DFT results

* PdSn (space group Pnma): r2SCAN calculated band gap 0.00 eV [experiment: band gap = 0 eV (B31, a metal, no gap)]
* BaPb3Se4 (space group Cmmm), on the lattice of BaPb3S4: r2SCAN (remark: doubtful) relative permittivity ε_r (electronic contribution, averaged over directions) 12.82, mean long-wavelength refractive index 3.580
* BeZnTe2 (space group P-4m2), +1.5% uniaxial strain along [001], other dimensions held: PBEsol total energy per atom referenced to zero strain 1.176 meV/atom, uniaxial stress (tension positive) 1.268 GPa
* EuMnCoP2 (space group I-4m2, no. 119): PBEsol softest optical mode frequency at q = 0 (negative if unstable) 133.5 cm^-1